crystal & symmetry & system & theory & result \\
\hline
wurtzite-kesterite SnZnAg$_2$S$_4$ & - & - & DFT-PBEsol & volume 22.3 Å³/atom \\
V$_2$S$_3$Se & Pm & in the unit cell of Mo$_2$S$_3$Se & PBEsol+DMFT & largest lasting moment of a d shell in the paramagnet 0.501 μB; largest instantaneous moment of a d shell 1.821 μB; mass enhancement of the quasiparticles 1.498 \\
Zr$_4$S$_5$Se$_3$ & Cm & - & HISS+SOC & calculated band gap 1.07 eV \\
Rb2CaThO4 & P2/m & +2.4% biaxial strain in the (010) plane & HISS & calculated band gap 5.13 eV \\
Zn$_2$AuSc & I4/mmm & in the unit cell of ScIrZn$_2$ & vdW-DF3-opt1 & density of states within about 0.2 eV of the Fermi level 0.516 states/eV per atom; mean Fermi velocity 4.451 10⁵ m/s \\
SrBa$_3$O$_4$ & Pm-3m & - & CHGNet 0.3.0 (machine-learned potential) & volume 21.1 Å³/atom \\
ReK$_2$RbO$_4$ & I-4 & at 15 gigapascals & HISS & calculated smallest direct gap 4.496 eV \\
wurtzite CdSe & P6$_3$mc & +3.38% [1-100]/[0001] shear strain & DFT (LDA) & energy relative to the unstrained cell 1.103 meV/atom; shear stress 0.388 GPa \\